First-principles data

With r2SCAN, we obtain for Ti2WCr2Mo [#12] a mean Ti-site bond distance (CN = 16) of 2.990 Å.

Calculations on ZrTiFe7 [#8] with PBEsol yield a mean Ti-site bond distance (CN = 16) of 2.839 Å.